1. In₂TeSe (Pmn2₁): DFT-PBE average distance from Te to its 3 nearest neighbors 2.892 Å